Simulation summary

rhombohedral CaCl2 (calcium dichloride) in R-3m, no. 166 | rev-vdW-DF2 (remark: without LO-TO splitting) | maximum zone-center phonon frequency (no LO-TO splitting): 233 cm-1
monoclinic Y3GaAlN5 in Cm, no. 8 | LDA | electron effective mass: 0.32 m₀
rhombohedral ordered HgS0.5Se0.5 in R3m, no. 160 | Stillinger-Weber (force field) | atomic volume: 27 Å^3/atom
monoclinic Hf2WVO8 in C2/m, no. 12, -1% biaxial strain in the (001) plane | PBE | theoretical VBM–CBM gap: 0.0 eV